DFT results

Ce-doped monoclinic (P21/c) ZrO₂ with 6.25% of the cation sites substituted, the dopants filling adjacent cation planes in turn, normal to the polar phase's c axis, stress-free, Zr30Ce2O64 cell by r2SCAN (remark: not checked against measurements) -> mean optical permittivity 4.96
monoclinic Hf₀.₅Zr₀.₅O₂ (P21/c) alloyed with Sc and Ta at 12.5% and 12.5% of the metal sites, respectively, stress-free, one quasi-random Hf12Zr12Sc4Ta4O64 cell by r2SCAN (remark: not checked against measurements) -> mean optical permittivity 4.79
P21/c Hf₀.₅Zr₀.₅O₂ co-doped with 6.25% Sc on the cation sublattice and 3.12% F on the anion sublattice, stress-free, one quasi-random Hf15Zr15Sc2O62F2 cell by r2SCAN (remark: not checked against measurements) -> mean optical permittivity 4.63
monoclinic HfO₂, space group P21/c, with Te substituted on 3.12% of the cation sublattice, stress-free, one quasi-random Hf31TeO64 cell by PBEsol (remark: not checked against measurements) -> mean optical permittivity 5.03
monoclinic HfO₂ (P21/c) alloyed with Y and P at 9.38% and 9.38% of the metal sites, respectively, stress-free, one quasi-random Hf26Y3P3O64 cell by r²SCAN+rVV10 (remark: not checked against measurements) -> mean optical permittivity 4.30
tetragonal (P42/nmc) HfO2 with In on 6.25% of the cation sites and Nb on 6.25% of the cation sites, stress-free, one quasi-random Hf28In2Nb2O64 cell by LDA (remark: not checked against measurements; the tetragonal cell is distorted, and is tetragonal only on average) -> mean optical permittivity 5.26
Ge-substituted polar orthorhombic ZrO₂ (6.25% of cation sites) with plane-by-plane dopant filling of adjacent cation planes normal to the Pca2_1 c axis, stress-free, Zr30Ge2O64 cell by r²SCAN+rVV10 (remark: not checked against measurements) -> mean optical permittivity 4.99
ZrO₂ in the tetragonal P42/nmc structure with Sb replacing 6.25% of the cations, charge-balanced by vacancies on 1.56% of the O sites, stress-free, one quasi-random Zr30Sb2O63 cell by r²SCAN+rVV10 (remark: not checked against measurements; the tetragonal cell is distorted, and is tetragonal only on average) -> mean optical permittivity 5.17
monoclinic P21/c ZrO₂ with 12.5% cation-site Yb doping and 3.12% of O sites vacant for charge compensation, stress-free, one quasi-random Zr28Yb4O62 cell by LDA (remark: not checked against measurements) -> mean optical permittivity 5.11
monoclinic P21/c ZrO₂ with 6.25% cation-site Sm doping and 1.56% of O sites vacant for charge compensation, stress-free, one quasi-random Zr30Sm2O63 cell by PBEsol (remark: not checked against measurements) -> mean optical permittivity 5.21
polar orthorhombic (Pca21) ZrO2 with Te on 12.5% of the cation sites, stress-free, one quasi-random Zr28Te4O64 cell by PBEsol (remark: not checked against measurements) -> mean optical permittivity 5.84
tetragonal (P42/nmc) Hf0.5Zr0.5O2 with Ce on 3.12% of the cation sites, stress-free, one quasi-random Zr16Hf15CeO64 cell by r2SCAN (remark: not checked against measurements) -> mean optical permittivity 4.98
ZrO₂ in the tetragonal P42/nmc structure with Al replacing 6.25% of the cations, charge-balanced by vacancies on 1.56% of the O sites, clamped to the polar phase's (111) plane at -1% biaxial strain, in its own lowest orientation, one quasi-random Zr30Al2O63 cell by PBEsol (remark: not checked against measurements) -> mean optical permittivity 5.41
aluminum–yttrium co-doped tetragonal Hf₀.₅Zr₀.₅O₂ (P42/nmc), on 6.25% and 6.25% of cation sites respectively, with 3.12% of O sites vacant as compensation, stress-free, one quasi-random Hf14Zr14Al2Y2O62 cell by r2SCAN (remark: not checked against measurements; the tetragonal cell is distorted, and is tetragonal only on average) -> mean optical permittivity 4.68
tetragonal (P42/nmc) ZrO2 with Al on 6.25% of the cation sites, Ce on 3.12% of the cation sites and compensating vacancies on 1.56% of the O sites, stress-free, one quasi-random Zr29Al2CeO63 cell by PBEsol (remark: not checked against measurements; the tetragonal cell is distorted, and is tetragonal only on average) -> mean optical permittivity 5.46
HfO₂ in the tetragonal P42/nmc structure with Gd replacing 6.25% of the cations, charge-balanced by vacancies on 1.56% of the O sites, clamped to the polar phase's (001) plane at +1% biaxial strain, in its own lowest orientation, one quasi-random Hf30Gd2O63 cell by PBEsol (remark: not checked against measurements; the tetragonal cell is distorted, and is tetragonal only on average) -> mean optical permittivity 4.84